First-principles data

Formula	Case	Functional	Remark	Result
tetragonal (P42/nmc) ZrO2 with Ti on 3.12% of the cation sites	stress-free, one quasi-random Zr31TiO64 cell	HSE06	not checked against measurements	calculated band gap (counting any defect levels) 5.30 eV
180° ferroelectric domain wall lying in the (11-20) plane of wurtzite BeO	armchair domain wall between opposite polarities, -2% biaxial strain transverse to the polar axis	HSE06 on r2SCAN+rVV10 geometries	not checked against measurements; small changes of the gap are unreliable	calculated band gap (of a single domain, on the supercell's k-mesh) 9.96 eV; calculated band gap (with the walls, on the supercell's k-mesh) 9.98 eV; valence band edge relative to a single domain's -0.03 eV; conduction band edge relative to a single domain's 0.00 eV
monoclinic ZrO2, space group P21/c, doped with zinc (3.12% of cation sites) and containing 1.56% compensating oxygen vacancies	no applied stress, one SQS realization with cell contents Zr31ZnO63	LDA	not checked against measurements	calculated band gap (counting any defect levels) 3.62 eV
monoclinic (P21/c) ZrO2 with Sm on 6.25% of the cation sites and compensating vacancies on 1.56% of the O sites	stress-free, one quasi-random Zr30Sm2O63 cell	r2SCAN+rVV10	not checked against measurements; 4f levels left out	calculated band gap (counting any defect levels) 4.13 eV